Calculated properties

[DFT (LDA)] Hg2Te3Zn [P3m1], (11-20) slab, 6.7 Å thick film: ionization potential (IP) = 5.25 eV
[DFT (r2SCAN)] CrOCl, N substituting for O in a sheet, 12.5% N (remark: doubtful): ionization potential (IP) = 6.55 eV
[DFT (r2SCAN)] FrLiMgTe2 [I-4m2], (100) slab, 13.9 Å thick film: ionization potential (IP) = 4.79 eV
[rev-vdW-DF2] AsGaInN [Cm], (010) slab, 3.7 Å thick film: ionization potential (IP) = 5.35 eV
[HISS] NaSe [P63/mmc], (11-20) surface, 4.7 Å film: ionization potential (IP) = 4.86 eV
[DFT (PBEsol)] ScIn2N3 [Immm], (010) surface, 7.0 Å film: ionization potential (IP) = 4.24 eV
[HSE12s] Sr2ScSbO6 [P21/c], (010) surface, 8.5 Å film: ionization potential (IP) = 7.19 eV
[hybrid DFT (HSE06)] AgLaOSe [P4/nmm], (100) slab, 10.2 Å thick film: ionization potential (IP) = 4.09 eV
[DFT (LDA)] AgIBr2 [C2/m], (100) surface, 11.0 Å film: ionization potential (IP) = 5.82 eV
[DFT (PBEsol)] NiNbO4 [I41md], (110) surface, 9.3 Å film: ionization potential (IP) = 6.95 eV
[r2SCAN+rVV10] AsCaMg2Sb [P3m1], (11-20) slab, 9.0 Å thick film: ionization potential (IP) = 4.59 eV
[HISS] Na2TiTeO6 [R-3], (11-20) surface, 8.1 Å film: ionization potential (IP) = 8.49 eV